Calculated properties

Q: What does rev-vdW-DF2 give for ZrMoS₂Te₂ (P6̄m2, No. 187)?
A: The atomic volume is 23 Å³/atom.